First-principles data

MACE-MPA-0+D3(BJ) (machine-learned potential) run on In2Ga2TeS3 (R3m) finished: mean atomic volume = 25.6 Å^3/atom
r²SCAN+D4 run on cubic ordered Ca₀.₇₅Sr₀.₂₅ (111) surface (Pm3̄m, no. 221), 12.9 Å thick film finished: WF = 2.96 eV
DFT (PBE) run on In2AlSb2As (P3m1), (11-20) surface, 8.9 Å film finished: electron affinity (EA) = 3.73 eV
PET-MAD-S 1.6 (machine-learned potential) run on tetragonal ordered Cd₀.₅Hg₀.₅Te (P4̄m2, no. 115) finished: bulk modulus B_0 = 38 GPa